Computed values

GePt8Sr2 in Amm2, #38 | r2SCAN | colour CIELAB (L*) 82 | colour CIELAB (a*) 0.00 | colour CIELAB (b*) 4 | colour CIELAB (C*) 4
Ga4LaPdRh2 in R-3m, #166 | r2SCAN | colour CIELAB (L*) 76 | colour CIELAB (a*) 2 | colour CIELAB (b*) 3 | colour CIELAB (C*) 4
AuHg2InS4 in I-42m, #121 | r²SCAN+rVV10 | colour CIELAB (L*) 60 | colour CIELAB (a*) -1 | colour CIELAB (b*) 5 | colour CIELAB (C*) 5
In3IrK in Pm-3m, #221 | r2SCAN | colour CIELAB (L*) 73 | colour CIELAB (a*) -1 | colour CIELAB (b*) -2 | colour CIELAB (C*) 2
Sr3Cu4Al4 in I-43m | r2SCAN | colour CIELAB (L*) 81 | colour CIELAB (a*) -2 | colour CIELAB (b*) 5 | colour CIELAB (C*) 6
AuGeV6 in Pm-3, #200 | r2SCAN | colour CIELAB (L*) 81 | colour CIELAB (a*) -1 | colour CIELAB (b*) 2 | colour CIELAB (C*) 2
CuRhZr4 in I422, #97 | r2SCAN | colour CIELAB (L*) 81 | colour CIELAB (a*) 2 | colour CIELAB (b*) 4 | colour CIELAB (C*) 4
TiRhSn in P63/mmc | r2SCAN | colour CIELAB (L*) 76 | colour CIELAB (a*) 3 | colour CIELAB (b*) 3 | colour CIELAB (C*) 4
MnPdTi4 in P4/mmm, #123 | r2SCAN | colour CIELAB (L*) 79 | colour CIELAB (a*) 0.00 | colour CIELAB (b*) 5 | colour CIELAB (C*) 5
Mg3Rh3Sb in R-3m, #166 | r2SCAN | colour CIELAB (L*) 82 | colour CIELAB (a*) -5 | colour CIELAB (b*) 5 | colour CIELAB (C*) 8
Ag2La in Cmcm, #63 | r2SCAN | colour CIELAB (L*) 81 | colour CIELAB (a*) 0.00 | colour CIELAB (b*) 1 | colour CIELAB (C*) 1
SbSe4Sn in C2/m, #12 | r²SCAN+rVV10 | colour CIELAB (L*) 62 | colour CIELAB (a*) 1 | colour CIELAB (b*) -5 | colour CIELAB (C*) 5
Hf3P4Ru4 in Immm, #71 | r2SCAN | colour CIELAB (L*) 75 | colour CIELAB (a*) 1 | colour CIELAB (b*) 2 | colour CIELAB (C*) 3
Ag3Au in I4/mmm | r2SCAN | colour CIELAB (L*) 97 | colour CIELAB (a*) -6 | colour CIELAB (b*) 14 | colour CIELAB (C*) 15
B20 CrSi | r2SCAN | colour CIELAB (L*) 75 | colour CIELAB (a*) 0.00 | colour CIELAB (b*) 0.00 | colour CIELAB (C*) 0.00
Ca2Sr in P-3m1, #164 | r2SCAN | colour CIELAB (L*) 90 | colour CIELAB (a*) -3 | colour CIELAB (b*) 9 | colour CIELAB (C*) 10
GePd6Pt2 in P-1, #2 | r2SCAN | colour CIELAB (L*) 85 | colour CIELAB (a*) 0.00 | colour CIELAB (b*) 4 | colour CIELAB (C*) 4
Ag2Au8Rh in C2/m, #12 | r2SCAN | colour CIELAB (L*) 85 | colour CIELAB (a*) 2 | colour CIELAB (b*) 10 | colour CIELAB (C*) 10
Al4V2Zr in I4/mmm, #139 | r2SCAN | colour CIELAB (L*) 78 | colour CIELAB (a*) -5 | colour CIELAB (b*) 6 | colour CIELAB (C*) 8
As5TeY6 in C2/m, #12 | r²SCAN+rVV10 | colour CIELAB (L*) 67 | colour CIELAB (a*) -2 | colour CIELAB (b*) 0.00 | colour CIELAB (C*) 2
AlAu3Sr4 in Pmm2, #25 | r2SCAN | colour CIELAB (L*) 75 | colour CIELAB (a*) 6 | colour CIELAB (b*) 12 | colour CIELAB (C*) 13
AuCTh3 in Cmcm, #63 | r2SCAN | colour CIELAB (L*) 82 | colour CIELAB (a*) 3 | colour CIELAB (b*) 4 | colour CIELAB (C*) 5
GeNb2Pd8 in Immm, #71 | r2SCAN | colour CIELAB (L*) 81 | colour CIELAB (a*) -1 | colour CIELAB (b*) 0.00 | colour CIELAB (C*) 1
CGa6Ta10 in P-31m, #162 | r2SCAN | colour CIELAB (L*) 78 | colour CIELAB (a*) -2 | colour CIELAB (b*) 4 | colour CIELAB (C*) 4
NiRhCu6 in P4/mmm | r2SCAN | colour CIELAB (L*) 81 | colour CIELAB (a*) 1 | colour CIELAB (b*) -2 | colour CIELAB (C*) 2
IrYZn11 in C2/m, #12 | r2SCAN | colour CIELAB (L*) 80 | colour CIELAB (a*) 5 | colour CIELAB (b*) 4 | colour CIELAB (C*) 6
Ba2Cu4BiSb3 in P-4m2 | r2SCAN | colour CIELAB (L*) 71 | colour CIELAB (a*) -3 | colour CIELAB (b*) -7 | colour CIELAB (C*) 8
rock-salt SnP in Fm-3m | r2SCAN | colour CIELAB (L*) 85 | colour CIELAB (a*) -2 | colour CIELAB (b*) -3 | colour CIELAB (C*) 4
As2Se3Sn6Te in C2/m, #12 | r²SCAN+rVV10 | colour CIELAB (L*) 87 | colour CIELAB (a*) -1 | colour CIELAB (b*) 3 | colour CIELAB (C*) 3
HfRh4Zn2Zr in P4/mmm, #123 | r2SCAN | colour CIELAB (L*) 70 | colour CIELAB (a*) 20 | colour CIELAB (b*) -6 | colour CIELAB (C*) 20
LaAlSi2 in P-3m1 | r2SCAN | colour CIELAB (L*) 72 | colour CIELAB (a*) 5 | colour CIELAB (b*) -3 | colour CIELAB (C*) 6
Al4Ga3InSr2 in P-4m2, #115 | r2SCAN | colour CIELAB (L*) 81 | colour CIELAB (a*) 2 | colour CIELAB (b*) -4 | colour CIELAB (C*) 5